compound; space group; system; functional; remark; result
bixbyite yttrium oxide; -; Ge_Y, yttrium site having 6 oxygen neighbours, mean distance 2.28 Å, excess of spin-up over spin-down worth 0 μB at charge -1 and 1 μB at charge -2, charge -1 relaxed to a metastable form; DD-r²SCAN; "one vibration describes it poorly; the carrier changes its orbital on the way; such barriers missed their lab check, and real ones can be far lower"; Marcus capture barrier (electron capture at charge -1) 0.02 eV
anatase TiO2; I41/amd; Fe on Ti's site, net spin 4 μB at charge +2 and 3 μB at charge +1; HISS; "the same atoms are lower as another defect; the spin is unsure; a lower electronic state was found; such barriers missed their lab check, and real ones can be far lower"; Marcus capture barrier (electron capture at charge +2) 0.68 eV
diamond-cubic germanium; -; P_Ge–V_Ge, spin state with total moment 0 μB for defect charge -1 and 1 μB for defect charge -2; HSE06; "the spin is unsure; other motions may carry the capture; depends on the cell's size; such barriers missed their lab check, and real ones can be far lower"; Marcus capture barrier (hole capture at charge -2) 0.40 eV
monoclinic hafnium oxide; -; Niᵢ, spin state with total moment 0 μB for defect charge 0 and 1 μB for defect charge -1; HSE06; "one charge is never the lowest (negative U); from an extrapolated curve; such barriers missed their lab check, and real ones can be far lower"; Marcus capture barrier (electron capture at charge 0) 0.12 eV
4H-silicon carbide; -; Al_Si–V_C, hexagonal (h) C site and quasicubic (k) Si site, spin moment 0 μB (q = +1) and 1 μB (q = 0), metastable at q = +1; DD-r²SCAN; such barriers missed their lab check, and real ones can be far lower; "Marcus capture barrier (electron capture at charge +1) 0.53 eV; classical capture barrier from the configuration-coordinate curves (hole capture at charge 0) 1.39 eV; Marcus capture barrier (hole capture at charge 0) 1.33 eV"
monoclinic zirconia; P2₁/c; Ni_Zr, spin state with total moment 2 μB for defect charge -2 and 1 μB for defect charge -3; HSE06; "the carrier changes its orbital on the way; one vibration describes it poorly; the host also self-traps holes; from an extrapolated curve; such barriers missed their lab check, and real ones can be far lower"; Marcus capture barrier (hole capture at charge -3) 2.19 eV
alpha-gallium nitride; -; V_Ga–Fᵢ, spin state with total moment 2 μB for defect charge 0 and 1 μB for defect charge -1; r2SCAN; "the same atoms are lower as another defect; the spin is unsure; such barriers missed their lab check, and real ones can be far lower"; "Marcus capture barrier (electron capture at charge 0) 0.52 eV; Marcus capture barrier (hole capture at charge -1) 0.39 eV"
rhombohedral lanthanum aluminate; R-3c; N_O, spin state with total moment 1 μB for defect charge +4 and 0 μB for defect charge +3; r2SCAN; "it has rearranged away from the named sites; one charge would lose its carrier to a band; from an extrapolated curve; such barriers missed their lab check, and real ones can be far lower"; "Marcus capture barrier (electron capture at charge +4) 2.35 eV; classical capture barrier from the configuration-coordinate curves (hole capture at charge +3) 0.43 eV; Marcus capture barrier (hole capture at charge +3) 0.44 eV"
β-Ga2O3; C2/m; Co on Ga's site, on the Ga site with 6 O neighbours at a mean 2.00 Å, net spin 0 μB at charge 0 and 1 μB at charge -1, in a metastable form at charge -1; r2SCAN; "the spin is unsure; a lower electronic state was found; a real capture probably passes through an excited state; from an extrapolated curve; such barriers missed their lab check, and real ones can be far lower"; Marcus capture barrier (electron capture at charge 0) 0.22 eV
wurtzite aluminum nitride; P6₃mc; Nᵢ, spin state with total moment 2 μB for defect charge +1 and 1 μB for defect charge 0; HSE06; such barriers missed their lab check, and real ones can be far lower; "Marcus capture barrier (electron capture at charge +1) 0.88 eV; classical capture barrier from the configuration-coordinate curves (hole capture at charge 0) 0.22 eV; Marcus capture barrier (hole capture at charge 0) 0.18 eV"
hexagonal lanthanum oxide; -; Fe_La, spin state with total moment 5 μB for defect charge 0 and 4 μB for defect charge -1; DD-r²SCAN; "the carrier changes its orbital on the way; one vibration describes it poorly; such barriers missed their lab check, and real ones can be far lower"; Marcus capture barrier (electron capture at charge 0) 0.08 eV
HZO; Pc; Rh_Hf, total magnetic moment 1 μB for q = -4 and 0 μB for q = -5, metastable configuration at q = -4; r2SCAN; "it has rearranged away from the named sites; one charge is never the lowest (negative U); the host also self-traps holes; such barriers missed their lab check, and real ones can be far lower"; Marcus capture barrier (hole capture at charge -5) 1.49 eV